Calculated properties

Calculations on the elementary step TiBr2* → TiBr* + Br* over the silicon-terminated (021) facet of C49-phase TiSi2 (axis convention a < c < b) with rev-vdW-DF2 yield a breaking Ti-Br bond distance at the TS of 3.42 Å, an imaginary frequency of the transition state (magnitude, rigid slab) of 30 1/cm, a Q_ads^TS (Bader, net) of 0.11 e and a ZPVE correction to the forward barrier height of 0.00 eV.